cubic dititanium carbide by r2SCAN with HSE06's edges => Schottky barrier for electrons against GaN(10−10) by r2SCAN with HSE06's edges 1.19 eV, Schottky barrier for holes against GaN(10−10) by r2SCAN with HSE06's edges 2.00 eV